Relaxed structures from a DFT study of Bi on P's site at the P core of the 90° Shockley partial in InP (F-43m)

They can include metastable forms and reference structures, such as a clean host or a free molecule. Learned potentials proposed many of the starting structures, and made any amorphous part.

The defect in the dipole's cell (BiIn288P287, charge -1, net moment 1 μB), relaxed in r2SCAN:
576
Lattice="20.4103 -20.5032 0.021 22.9027 20.5032 -0.0398 0 0 16.707" pbc="T T T"
P 11.414 -10.671 0.019
In 21.088 -9.825 0.005
P 21.131 -7.267 0.008
P 28.274 -7.29 0.009
In 30.671 -6.472 0.024
In 8.951 -6.365 0.013
In 23.54 -6.402 0.007
P 30.707 -3.926 0.016
P 8.852 -3.811 0.013
P 23.676 -3.846 0.01
In 18.924 -2.991 0.003
In 26.079 -2.961 0.003
P 19.349 -0.457 -0.003
In 8.186 0.407 0.033
P 36.868 2.941 -0.014
P 22.072 2.985 -0.001
P 29.359 2.965 -0.009
In 17.378 3.894 0.001
In 24.493 3.858 0
P 31.878 6.347 0.025
P 17.444 6.436 0.006
P 24.6 6.417 0
In 34.299 7.245 -0.012
In 19.834 7.278 -0.001
In 27.021 7.264 0.005
P 12.647 9.788 -0.014
P 19.844 9.829 -0.001
P 27.053 9.827 -0.007
In 15.044 10.617 0.028
In 22.238 10.692 -0.012
In 29.471 10.689 0.001
P 22.186 13.249 -0.023
P 29.44 13.251 -0.02
In 17.39 14.022 -0.018
In 24.589 14.106 -0.027
P 3.543 -0.439 0.063
In 31.836 3.752 0.09
P 15.008 13.162 0.072
In 33.129 -3.282 0.192
In 14.538 0.592 0.2
Bi 33.766 -0.537 0.807
In 12.051 0.595 1.466
P 36.216 -0.623 1.819
P 12.75 -3.719 1.929
In 12.671 -6.297 2.029
In 40.878 0.447 2.033
In 25.302 0.451 2.045
P 11.422 3.038 2.017
In 6.755 3.897 2.032
In 9.065 7.28 2.033
P 20.845 16.639 2.044
In 23.231 17.51 2.041
P 22.868 20.057 2.042
P 17.624 -17.508 2.082
In 20.033 -16.648 2.09
P 19.913 -14.094 2.091
P 27.082 -14.06 2.068
In 15.024 -13.269 2.094
In 22.319 -13.241 2.092
P 15.033 -10.688 2.092
P 22.284 -10.685 2.092
P 29.448 -10.683 2.081
In 31.86 -9.902 2.092
In 10.213 -9.761 2.11
In 17.46 -9.827 2.095
In 24.684 -9.82 2.094
P 31.849 -7.367 2.094
P 17.511 -7.261 2.102
P 24.716 -7.266 2.095
P 10.23 -7.174 2.1
In 19.938 -6.409 2.098
In 27.116 -6.415 2.094
P 20.084 -3.85 2.107
P 27.216 -3.86 2.09
P 5.226 -3.813 2.1
In 36.546 -3.147 2.092
In 22.507 -2.973 2.095
In 29.613 -3.014 2.105
In 7.648 -2.912 2.138
In 15.276 -2.931 2.062
P 29.944 -0.461 2.06
P 15.898 -0.445 2.12
P 22.877 -0.43 2.094
In 4.791 0.433 2.128
In 18.27 0.419 2.114
P 4.391 2.978 2.068
P 18.507 2.975 2.088
P 25.696 2.994 2.089
In 35.534 3.71 2.086
In 20.9 3.848 2.092
In 28.157 3.826 2.095
In 13.785 3.938 2.051
P 35.502 6.314 2.066
P 21.007 6.406 2.089
P 28.236 6.398 2.094
P 13.84 6.471 2.084
In 30.67 7.243 2.113
In 16.247 7.253 2.094
In 23.406 7.278 2.088
P 16.25 9.797 2.11
P 23.438 9.838 2.08
P 30.703 9.827 2.088
In 18.638 10.658 2.089
In 25.847 10.7 2.079
P 18.589 13.209 2.08
P 25.814 13.261 2.066
In 20.973 14.084 2.067
In 28.228 14.131 2.071
In 34.239 -6.558 2.221
P 7.243 -0.374 2.252
P 32.992 2.942 2.27
P 34.186 -4.024 2.364
In 32.159 0.545 2.87
P 12.316 -0.42 3.856
In 37.178 0.435 3.997
In 11.643 -2.884 4.089
P 39.637 -0.437 4.072
In 1.151 0.437 4.148
In 28.75 0.418 4.107
P 14.921 2.969 4.124
P 36.863 2.974 4.148
P 7.874 3.106 4.143
In 39.295 3.846 4.126
In 10.264 3.939 4.115
P 10.256 6.48 4.124
P 24.446 16.648 4.134
In 19.654 17.52 4.126
P 21.23 -17.517 4.177
In 23.629 -16.658 4.181
P 16.279 -14.098 4.176
P 23.508 -14.105 4.18
In 18.698 -13.244 4.177
In 25.903 -13.249 4.174
P 11.419 -10.672 4.192
P 18.676 -10.685 4.178
P 25.855 -10.698 4.179
In 28.252 -9.869 4.173
In 13.833 -9.765 4.171
In 21.09 -9.831 4.18
P 21.135 -7.274 4.181
P 28.248 -7.329 4.181
P 13.858 -7.182 4.152
In 30.662 -6.589 4.184
In 16.308 -6.367 4.186
In 23.54 -6.405 4.18
In 9.03 -6.234 4.191
P 30.625 -4.064 4.172
P 23.671 -3.851 4.182
P 37.725 -3.924 4.194
P 16.422 -3.805 4.196
P 9.066 -3.629 4.197
In 3.944 -2.987 4.179
In 18.889 -2.971 4.19
In 26.076 -2.99 4.177
P 3.552 -0.444 4.173
P 26.372 -0.439 4.176
In 14.712 0.397 4.198
In 21.748 0.439 4.209
P 29.347 2.944 4.211
P 22.078 2.987 4.181
In 17.312 3.821 4.168
In 24.496 3.863 4.173
P 17.411 6.379 4.18
P 24.612 6.425 4.174
P 31.865 6.405 4.248
In 19.805 7.244 4.175
In 34.31 7.245 4.16
In 12.654 7.284 4.173
In 27.031 7.289 4.173
P 12.643 9.821 4.178
P 19.832 9.799 4.172
P 27.078 9.858 4.165
In 15.056 10.595 4.209
In 22.225 10.675 4.168
In 29.499 10.739 4.167
P 22.179 13.232 4.154
P 29.509 13.321 4.152
In 17.406 14.029 4.183
In 24.579 14.094 4.151
P 19.328 -0.439 4.253
In 31.828 3.841 4.349
P 15.042 13.129 4.257
In 32.919 -3.128 4.429
In 8.365 0.59 4.381
P 32.184 -0.649 5.204
In 10.847 0.589 5.654
P 30.113 -0.633 6.022
P 36.146 -0.495 6.1
In 36.516 -3.044 6.247
In 40.863 0.437 6.153
P 11.43 3.038 6.179
In 13.821 3.854 6.228
P 13.835 6.41 6.243
P 35.557 6.412 6.25
In 9.068 7.28 6.225
P 25.805 13.245 6.239
In 20.982 14.089 6.242
In 28.217 14.11 6.234
P 20.853 16.647 6.216
In 23.237 17.522 6.222
P 22.884 20.074 6.198
P 17.609 -17.515 6.257
In 20.023 -16.657 6.264
P 19.905 -14.1 6.269
P 27.083 -14.063 6.277
In 15.072 -13.219 6.265
In 22.313 -13.248 6.269
P 15.052 -10.652 6.255
P 22.278 -10.691 6.271
P 29.451 -10.677 6.265
In 31.857 -9.875 6.29
In 10.216 -9.76 6.279
In 17.479 -9.813 6.265
In 24.677 -9.828 6.264
P 17.527 -7.255 6.26
P 24.705 -7.276 6.271
P 31.847 -7.335 6.298
P 10.23 -7.174 6.277
In 27.109 -6.45 6.274
In 34.241 -6.531 6.342
In 19.952 -6.405 6.269
In 12.67 -6.299 6.264
P 20.098 -3.851 6.267
P 27.178 -3.899 6.278
P 5.206 -3.841 6.258
P 12.738 -3.716 6.271
In 29.574 -3.137 6.261
In 22.521 -2.978 6.275
In 7.616 -2.919 6.262
In 15.243 -2.915 6.308
P 6.999 -0.431 6.314
P 22.917 -0.438 6.288
In 4.633 0.429 6.294
In 18.102 0.428 6.328
In 25.316 0.466 6.293
P 4.383 2.986 6.256
P 18.48 2.971 6.264
P 25.678 3.009 6.273
In 20.885 3.839 6.264
In 6.757 3.891 6.258
In 28.121 3.86 6.266
In 35.646 3.851 6.27
P 20.999 6.399 6.264
P 28.225 6.423 6.27
In 16.234 7.229 6.271
In 23.401 7.269 6.26
In 30.647 7.297 6.313
P 16.252 9.774 6.29
P 23.434 9.829 6.255
P 30.694 9.865 6.27
In 18.641 10.637 6.263
In 25.844 10.686 6.253
P 18.607 13.186 6.258
P 34.198 -3.985 6.424
P 15.644 -0.378 6.427
P 33.223 2.957 6.409
In 33.865 0.477 6.784
P 10.575 -0.435 8.029
In 37.37 0.395 8.146
In 25.897 -13.197 8.35
P 13.893 -7.228 8.329
P 37.71 -3.935 8.319
In 11.27 -2.902 8.261
P 39.763 -0.454 8.267
P 26.607 -0.429 8.293
In 29.086 0.436 8.256
P 36.883 2.932 8.335
P 7.932 2.984 8.324
P 29.382 2.981 8.326
P 15 3.103 8.341
In 10.292 3.896 8.278
In 39.293 3.852 8.317
P 10.254 6.442 8.305
In 12.656 7.249 8.329
In 34.302 7.256 8.341
P 12.647 9.791 8.343
P 27.051 9.831 8.349
In 22.24 10.692 8.345
P 22.191 13.248 8.334
P 29.438 13.261 8.335
In 17.399 14.02 8.333
In 24.593 14.106 8.329
P 24.466 16.661 8.311
In 19.652 17.493 8.305
P 21.223 -17.518 8.354
In 23.619 -16.653 8.361
P 16.281 -14.09 8.357
P 23.514 -14.095 8.358
In 18.701 -13.237 8.359
P 11.415 -10.663 8.372
P 18.676 -10.675 8.359
P 25.875 -10.648 8.354
In 13.842 -9.798 8.351
In 21.091 -9.822 8.359
In 28.28 -9.814 8.352
P 21.138 -7.262 8.362
P 28.307 -7.261 8.363
In 8.951 -6.362 8.367
In 16.333 -6.396 8.354
In 23.548 -6.397 8.363
In 30.711 -6.43 8.382
P 30.787 -3.867 8.374
P 8.852 -3.808 8.367
P 16.481 -3.843 8.352
P 23.692 -3.837 8.365
In 3.972 -2.976 8.357
In 18.926 -2.988 8.363
In 26.101 -2.961 8.368
P 19.352 -0.455 8.361
P 3.553 -0.437 8.42
In 1.135 0.432 8.355
In 8.189 0.409 8.387
In 21.754 0.44 8.361
P 22.067 2.989 8.357
In 31.862 3.791 8.443
In 17.377 3.892 8.357
In 24.484 3.866 8.362
P 17.445 6.433 8.36
P 24.595 6.423 8.356
P 31.876 6.374 8.379
In 19.834 7.278 8.355
In 27.015 7.268 8.363
P 19.847 9.828 8.357
In 15.047 10.61 8.37
In 29.465 10.702 8.36
P 15.018 13.155 8.407
In 33.2 -3.098 8.585
In 14.535 0.593 8.557
P 33.975 -0.629 9.166
In 12.049 0.596 9.822
P 36.024 -0.641 10.067
P 12.751 -3.717 10.283
P 17.629 -17.506 10.434
In 20.038 -16.644 10.443
P 19.915 -14.09 10.444
P 27.083 -14.057 10.423
In 15.029 -13.264 10.447
In 22.322 -13.236 10.445
P 15.037 -10.684 10.445
P 22.29 -10.68 10.444
P 29.447 -10.678 10.436
In 31.857 -9.896 10.447
In 17.464 -9.823 10.449
In 24.689 -9.814 10.447
P 24.727 -7.26 10.448
In 27.128 -6.407 10.449
In 12.672 -6.294 10.383
P 27.244 -3.851 10.448
In 36.537 -3.154 10.423
In 15.276 -2.929 10.417
P 30.05 -0.475 10.395
P 22.945 -0.426 10.437
In 25.394 0.444 10.396
In 40.871 0.45 10.372
P 4.393 2.98 10.424
P 11.421 3.039 10.37
P 18.506 2.978 10.445
P 25.706 2.995 10.433
In 35.538 3.722 10.416
In 28.165 3.819 10.45
In 6.756 3.9 10.386
In 13.784 3.939 10.405
P 35.509 6.323 10.414
P 21.005 6.409 10.446
P 28.241 6.393 10.44
P 13.84 6.472 10.437
In 9.065 7.284 10.387
In 16.248 7.251 10.446
In 23.405 7.279 10.448
P 23.438 9.839 10.437
P 30.702 9.837 10.441
In 18.637 10.659 10.443
In 25.848 10.7 10.437
P 18.59 13.212 10.435
P 25.815 13.261 10.423
In 20.975 14.084 10.421
In 28.229 14.133 10.429
P 20.846 16.639 10.398
In 23.231 17.511 10.395
P 22.862 20.059 10.389
In 10.213 -9.757 10.465
P 31.842 -7.36 10.457
P 17.518 -7.257 10.456
P 10.231 -7.171 10.454
In 34.237 -6.576 10.54
In 19.945 -6.404 10.453
P 5.227 -3.811 10.458
P 20.099 -3.844 10.461
In 22.525 -2.966 10.452
In 29.649 -3.016 10.469
In 7.65 -2.911 10.494
P 15.897 -0.443 10.476
In 4.798 0.435 10.484
In 18.268 0.422 10.473
In 20.898 3.852 10.451
In 30.669 7.257 10.471
P 16.251 9.794 10.456
P 7.248 -0.373 10.607
P 33.033 2.9 10.559
P 34.204 -4.05 10.676
In 32.419 0.404 10.898
P 12.314 -0.42 12.211
In 37.126 0.416 12.315
In 11.642 -2.884 12.443
P 39.604 -0.439 12.387
P 21.23 -17.516 12.53
In 23.629 -16.656 12.536
P 16.277 -14.104 12.528
P 23.508 -14.102 12.533
In 18.697 -13.246 12.53
In 25.903 -13.244 12.529
P 11.421 -10.672 12.543
P 18.678 -10.686 12.531
P 25.857 -10.693 12.533
In 28.254 -9.858 12.529
In 13.834 -9.764 12.523
In 21.092 -9.829 12.532
P 21.143 -7.271 12.534
P 28.254 -7.318 12.538
P 13.86 -7.18 12.504
In 30.661 -6.549 12.548
In 16.311 -6.365 12.539
In 23.549 -6.397 12.534
In 9.03 -6.235 12.546
P 30.671 -4.03 12.545
P 37.708 -3.905 12.541
P 16.427 -3.803 12.548
P 23.695 -3.843 12.533
In 3.942 -2.987 12.533
In 18.895 -2.968 12.54
In 26.105 -2.974 12.54
P 3.55 -0.444 12.522
P 26.48 -0.432 12.52
In 1.15 0.438 12.494
In 21.777 0.435 12.545
In 28.908 0.392 12.522
P 14.92 2.97 12.478
P 22.087 2.986 12.531
P 36.85 2.964 12.483
P 7.873 3.106 12.496
In 17.31 3.826 12.524
In 39.285 3.837 12.473
In 10.264 3.939 12.469
In 24.508 3.854 12.528
P 17.409 6.384 12.536
P 24.617 6.419 12.526
P 10.255 6.479 12.476
In 19.803 7.247 12.531
In 34.308 7.243 12.507
In 12.653 7.284 12.525
In 27.037 7.281 12.525
P 12.642 9.821 12.529
P 19.829 9.803 12.528
P 27.08 9.852 12.518
In 22.223 10.676 12.524
In 29.501 10.736 12.525
P 22.177 13.233 12.511
P 29.51 13.318 12.509
In 17.396 14.043 12.529
In 24.577 14.094 12.507
P 24.443 16.648 12.488
In 19.644 17.521 12.474
P 9.066 -3.63 12.552
P 19.349 -0.437 12.598
In 14.709 0.398 12.552
P 29.359 2.948 12.552
In 31.837 3.801 12.633
P 31.874 6.378 12.572
In 15.057 10.59 12.553
P 15.04 13.121 12.584
In 33.006 -3.117 12.733
In 8.365 0.59 12.737
P 32.394 -0.673 13.22
In 10.846 0.59 14.011
P 30.239 -0.549 14.475
P 36.217 -0.486 14.482
In 40.848 0.437 14.48
P 11.431 3.038 14.533
P 22.874 20.074 14.535
P 17.598 -17.516 14.607
In 20.015 -16.659 14.616
P 19.902 -14.101 14.622
P 27.08 -14.067 14.63
In 15.076 -13.214 14.617
In 22.311 -13.248 14.622
P 22.279 -10.689 14.624
P 29.446 -10.685 14.618
P 15.055 -10.649 14.607
In 31.85 -9.88 14.641
In 10.216 -9.766 14.632
In 17.481 -9.812 14.618
In 24.678 -9.821 14.617
P 17.529 -7.254 14.612
P 24.712 -7.268 14.625
P 10.231 -7.179 14.63
In 19.954 -6.405 14.62
In 27.115 -6.423 14.626
In 12.67 -6.3 14.617
P 20.101 -3.851 14.616
P 27.216 -3.873 14.636
P 5.204 -3.843 14.612
P 12.739 -3.717 14.624
In 22.526 -2.978 14.62
In 29.603 -3.015 14.603
In 36.498 -3.047 14.615
In 7.614 -2.92 14.617
P 22.935 -0.44 14.626
In 4.629 0.426 14.647
In 25.346 0.45 14.62
P 4.381 2.983 14.61
P 18.483 2.972 14.616
P 25.693 2.998 14.622
In 20.89 3.836 14.613
In 6.755 3.888 14.612
In 13.821 3.855 14.582
In 28.139 3.852 14.618
In 35.646 3.864 14.614
P 13.835 6.411 14.596
P 21.001 6.398 14.616
P 28.232 6.417 14.621
P 35.563 6.422 14.599
In 16.231 7.237 14.627
In 9.065 7.275 14.577
In 23.405 7.264 14.612
P 16.244 9.784 14.647
P 23.434 9.825 14.609
P 30.7 9.843 14.619
In 18.634 10.644 14.615
In 25.845 10.682 14.605
P 18.595 13.195 14.607
P 25.804 13.242 14.592
In 20.972 14.093 14.594
In 28.217 14.108 14.59
P 20.841 16.651 14.567
In 23.227 17.523 14.572
P 31.839 -7.346 14.651
In 34.245 -6.575 14.684
P 34.205 -4.05 14.749
In 15.244 -2.914 14.658
P 6.995 -0.433 14.667
In 18.108 0.428 14.67
P 33.209 3.016 14.712
In 30.663 7.267 14.651
P 15.649 -0.378 14.776
In 33.892 0.55 14.806
P 10.574 -0.437 16.384
In 37.421 0.415 16.534
In 11.27 -2.904 16.614
P 39.805 -0.449 16.616
In 28.999 0.412 16.56
In 10.292 3.894 16.632
P 21.215 -17.522 16.706
In 23.612 -16.66 16.713
P 16.279 -14.089 16.711
P 23.506 -14.102 16.711
In 18.699 -13.238 16.713
In 25.889 -13.207 16.703
P 18.673 -10.678 16.712
P 25.861 -10.662 16.708
In 13.839 -9.802 16.704
In 28.265 -9.836 16.704
P 13.891 -7.232 16.681
In 16.332 -6.398 16.706
P 37.702 -3.935 16.683
P 16.479 -3.845 16.703
In 3.967 -2.976 16.708
P 26.516 -0.432 16.694
In 1.121 0.428 16.702
In 21.752 0.438 16.693
P 7.932 2.982 16.677
P 15.001 3.103 16.694
In 39.283 3.853 16.673
P 10.253 6.44 16.658
In 12.655 7.247 16.683
P 24.46 16.661 16.66
In 19.644 17.496 16.662
